Hg2MnF6 (P-31m) | r²SCAN+U | volume: 14.7 Å^3/atom
tetragonal potassium chloroplatinite (P4/mmm) | r²SCAN+rVV10 | magnetization M: 0.00 μB/atom
monoclinic Zr4Co2Cd2In3 (P2/m) | r2SCAN meta-GGA | D_calc: 7.88 g/cm3 | energy relative to competing phases: 30 meV per atom | E_coh: 4.09 eV/atom | total DOS at the Fermi energy: 0.58 per eV per atom
monoclinic La2O2NF (C2/m) | HSE06 hybrid DFT | computed min. direct gap: 1.58 eV